| formula | space group | case | functional | remark | result |
|---|---|---|---|---|---|
| Ba2FeNbO6 | No. 123 | - | DFT-HSE06 | - | largest on-site spin moment 4.231 Bohr magnetons |
| 8H-CSi | - | N-for-C substitution (NC) (site 1 of 4), with 12.5% nitrogen | DFT-HSE06 | doubtful | net spin magnetization integrated over the cell 0.278 Bohr magnetons; largest on-site spin moment 0.032 Bohr magnetons |